DFT results

According to CHGNet 0.3.0 (machine-learned potential), Ba3SnTi2O9 in P4/mmm (-0.5% biaxial strain in the (100) plane) has a volume of 14 Å³ per atom.
According to GGA-PBEsol, CoNi3Si8 in C2/m, #12 ((100) biaxial strain, ε = -1%) has a volume of 13 Å³ per atom.